Calculated properties

- Al self-diffusion along the coherent interface of Al(111) with Ti-terminated TiN(111), matched at 1:1 surface cells, rotated by 0°, TiN strained by -5.6% and -5.6%: RPBE (remark: the same calculation in r2SCAN missed its lab check; an idealized interface; may depend on the cell's width; the saddle lies below the minimum in this method, so it's no true barrier) diffusion barrier of the Al self-interstitial along [-101] -0.15 eV, diffusion barrier of the Al self-interstitial along [1-21] -0.15 eV